Computed values

Formula, Symmetry, System, Functional, Remark, Vacuum work function [eV]
Sc5Ru4Rh, P4/mmm, "(110) surface, 6.7 Å film", DFT-PBEsol, -, 4.29
hexagonal BaPd2Ge, "P6_3/mmc, hexagonal", "(11-20) surface, film 10.9 angstroms in thickness", vdW-DF3-opt1, -, 3.41
Y4InSnC2, P-6m2, "(11-20) surface, 8.9 Å film", DFT-HSE06, -, 2.66
TaS5, P21/m, "sheet, 2 layers", rVV10, doubtful, 5.02
tetragonal Sc2ZrIn, "I4/mmm, tetragonal", "(100) surface, film 6.6 angstroms in thickness", DFT-PBEsol, -, 3.48
Au4Cu2Zn3, -, "(001) surface slab, thickness: approx. 12 Å, indexing: ordered cell, substitution: Pd for outermost Au", DFT-HSE06, -, 4.50
rhombohedral TiCrC, "R3m, rhombohedral", "(11-20) surface, film 8.9 angstroms in thickness", DFT-HSE06, -, 3.24
orthorhombic NbNiGe, "Pnma, orthorhombic", "(010) surface, film 3.7 angstroms in thickness", SG4, -, 4.35